Computed values

* Mg5Ga6O14 in No. 51: r2SCAN meta-GGA density 5.01 g cm⁻³, formation energy with respect to competing phases 33 meV/atom, cohesive energy (E_coh) 5.07 eV atom⁻¹
* Zr7Ti2O9 in No. 189: r2SCAN+U density 6.55 g cm⁻³, formation energy with respect to competing phases 49 meV/atom, density of states at the Fermi level 0.01 per eV per atom
* SrTaS3 in No. 62: DFT (PBEsol) density 6.00 g cm⁻³, formation energy with respect to competing phases 93 meV/atom, density of states at the Fermi level 0.64 per eV per atom
* ordered Ge0.5Si0.5Se in No. 11: r2SCAN+rVV10 density 4.23 g cm⁻³, formation energy with respect to competing phases 114 meV/atom, cohesive energy (E_coh) 3.83 eV atom⁻¹, density of states at the Fermi level 0.02 per eV per atom
* Rb4Cu6O5 in No. 157: r2SCAN+U density 4.10 g cm⁻³, formation energy with respect to competing phases 26 meV/atom
* Pb4LaAgSe6 in No. 141: r2SCAN+rVV10 density 7.63 g cm⁻³, cohesive energy (E_coh) 3.92 eV atom⁻¹
* Ni7Pd in No. 123: r2SCAN meta-GGA density 9.64 g cm⁻³, formation energy with respect to competing phases 31 meV/atom, cohesive energy (E_coh) 4.56 eV atom⁻¹, density of states at the Fermi level 1.21 per eV per atom
* Ni4CoO8 in No. 166: r2SCAN+U density 5.17 g cm⁻³, formation energy with respect to competing phases 101 meV/atom
* Sr5Rh2Pd2Ge4H5F in No. 119: DFT (PBEsol) density 5.82 g cm⁻³, density of states at the Fermi level 0.20 per eV per atom
* ScVAl2B8 in No. 183: r2SCAN meta-GGA density 3.79 g cm⁻³, formation energy with respect to competing phases 35 meV/atom, cohesive energy (E_coh) 5.88 eV atom⁻¹, density of states at the Fermi level 0.21 per eV per atom
* Ag2BeSiO4 in No. 82: DFT (PBEsol) density 5.99 g cm⁻³, formation energy with respect to competing phases 48 meV/atom
* delta-AuSn in No. 194: r2SCAN meta-GGA density 11.39 g cm⁻³, formation energy with respect to competing phases -33 meV/atom, cohesive energy (E_coh) 3.47 eV atom⁻¹, density of states at the Fermi level 0.32 per eV per atom [measured: density 11.74 g/cm³ (δ, NiAs type)]
* CoSbTe in P21/c: r2SCAN meta-GGA density 8.16 g cm⁻³, formation energy with respect to competing phases -20 meV/atom, cohesive energy (E_coh) 3.36 eV atom⁻¹, density of states at the Fermi level 0.21 per eV per atom [measured: CoSbTe (marcasite type, Pnnm): density 8.11 g/cm³ (298 K, X-ray density)]
* NiSn3 in P63/m: r2SCAN meta-GGA density 7.90 g cm⁻³, formation energy with respect to competing phases 169 meV/atom, cohesive energy (E_coh) 3.54 eV atom⁻¹, density of states at the Fermi level 0.35 per eV per atom
* Li2MgSe2 in R3m: r2SCAN+rVV10 density 3.03 g cm⁻³, cohesive energy (E_coh) 3.50 eV atom⁻¹
* ordered ZrSe1.5S1.5 in No. 6: r2SCAN+rVV10 density 4.67 g cm⁻³, formation energy with respect to competing phases 50 meV/atom, cohesive energy (E_coh) 4.97 eV atom⁻¹